Calculated properties

formula  symmetry  theory  Debye temperature from elastic constants [K]
CaHSbZn  R-3m, no. 166  PBEsol  320.0
La2RuCuZn4  Amm2  PBEsol  227.4
Co2GaY3  P4/mmm, no. 123  HSE06  353.4
Al2GaP3  Imm2, no. 44  GFN1-xTB (tight binding)  439.5
Al2AuPdTa2  C2/m, no. 12  HSE03  378.6
ZrTiMoPd  F-43m  PBEsol  374.5
ordered AlP0.5As0.25Sb0.25  Pmm2, no. 25  PET-MAD-S 1.6 (machine-learned potential)  399.2
C5Ti2W3  Amm2, no. 38  PBEsol  581.2